First-principles data

At the r2SCAN+U+rVV10 level, MnGe3I8 (R-3m, #166) shows an electron density of states mass of 0.53 m_e, an effective density of conduction states at 300 K of 9.8e+18 per cm³, a distance to the next conduction band of its spin of 0.03 eV, a hole mass of 1.7 m_e, a hole density of states mass of 8.3 m_e and an effective density of valence states at 300 K of 6e+20 per cm³. According to r2SCAN+rVV10, C14H14N2O3 (P-1, #2) has an electron density of states mass of 6.6 m_e, an effective density of conduction states at 300 K of 4.3e+20 per cm³, a distance to the next conduction band of 0.14 eV, a hole mass of 3.1 m_e, a hole density of states mass of 5.7 m_e and an effective density of valence states at 300 K of 3.4e+20 per cm³. At the r2SCAN+rVV10 level, C10H10Cl2CoN2O2 (C2/c, #15) shows an electron density of states mass of 5.9 m_e, an effective density of conduction states at 300 K of 3.6e+20 per cm³, a distance to the next conduction band of its spin of 0.00 eV, a distance to the conduction bottom of the other spin of 0.57 eV, a hole mass of 13 m_e and a hole density of states mass of 8.6 m_e. At the r2SCAN+rVV10 level, RbAlSe2 (Fddd, #70) shows an electron density of states mass of 0.29 m_e, an effective density of conduction states at 300 K of 3.8e+18 per cm³, a distance to the next conduction band of 0.74 eV, a hole mass of 1.4 m_e, a hole density of states mass of 1.7 m_e and an effective density of valence states at 300 K of 5.6e+19 per cm³. According to DFT (r2SCAN), Nb2Ir2SnGe (Pm) has an electron density of states mass of 0.45 m_e, an effective density of conduction states at 300 K of 7.5e+18 per cm³, a distance to the next conduction band of 0.01 eV, a hole mass of 0.74 m_e, a hole density of states mass of 1.3 m_e and an effective density of valence states at 300 K of 3.7e+19 per cm³. According to r2SCAN+U, Cr2Ti3Nb(PO4)6 (P1, #1) has an electron density of states mass of 17 m_e, an effective density of conduction states at 300 K of 1.8e+21 per cm³, a distance to the next conduction band of its spin of 0.18 eV, a hole density of states mass of 11 m_e, an effective density of valence states at 300 K of 9.7e+20 per cm³ and a distance to the next valence band of its spin of 0.05 eV. According to DFT (r2SCAN), CaCuScTeS2 (Cmcm, #63) has an electron density of states mass of 1.5 m_e, an effective density of conduction states at 300 K of 4.7e+19 per cm³, a distance to the next conduction band of 0.13 eV, a hole mass of 0.43 m_e, a hole density of states mass of 1.0 m_e and an effective density of valence states at 300 K of 2.5e+19 per cm³. At the r2SCAN+rVV10 level, C8H22Br2Si3 (C2/c, #15) shows an electron density of states mass of 3.6 m_e, an effective density of conduction states at 300 K of 1.7e+20 per cm³, a distance to the next conduction band of 0.13 eV, a hole mass of 7.2 m_e, a hole density of states mass of 8.9 m_e and an effective density of valence states at 300 K of 6.7e+20 per cm³.